HSE06 on r2SCAN+rVV10 geometries predicts that a superlattice of alternating (111) layers of rock-salt MgO and ZnO (alternating 3 and 1 cation planes, zero stress) (remark: not checked against measurements) has a formation energy from 0.75 MgO (rock salt) + 0.25 ZnO (wurtzite) of 65.6 meV per formula unit.